Simulation summary

## InGaP2 [P3m1], (11-20) surface, 4.0 Å film
DFT (PBE) results
IP: 5.7 eV

## Cd$_5$Pt$_5$Sr$_2$ [Amm2, no. 38], V$_{Cd}$ (q = 0) (next to 2 Cd and 6 Pt), 36-atom cell
DFT (PBEsol) results
density of states within about 0.4 eV of the Fermi energy: 0.405 states/eV per atom